Calculated properties

formula; symmetry; system; theory; remark; substitution energy [eV]
rhombohedral HfTi2Cr2N5; #160; Zr_Ti center (site 1 of 2), substituted fraction x = 1/8; DFT-PBEsol; -; 0.33
zinc-blende ZnS; F-43m; Ta substituting for Zn, 1 in 27; DFT-PBEsol; doubtful; 3.39
alpha-Pt2Si; -; Zn_Pt center, substituted fraction x = 1/16; PET-OMat-S (machine-learned potential); -; 1.37
Heusler MnRu2Sb; -; Cr_Mn center, substituted fraction x = 1/8; PET-OMat-S (machine-learned potential); -; 0.47